Simulation summary

Mg2Pb3Se3S2 (space group Imm2), -0.75% uniaxial strain along [100]; DFT (r2SCAN); CBM effective mass: 0.30 m_e
hcp Ar; optB86b-vdW; CBM effective mass: 0.61 m_e; vs experiment: Ar (solid, Fm-3m): electron mass = 0.5 m_e (from Wannier series of Xe impurity, impurity exciton spectra)